VMoMn4 (C2) by r²SCAN with spin–orbit coupling -> vanadium orbital moment m_orb for the [1 0 −0.18] spin direction -0.024 Bohr magnetons
Fm-3m NdN(100) with a P-4m2 AlGaAs2(001) [zincblende (100)] overlayer by r²SCAN+rVV10 with HSE06 band edges (remark: 4f levels left out; this method missed its lab check) -> valence band lineup (film measured from the substrate) 0.49 eV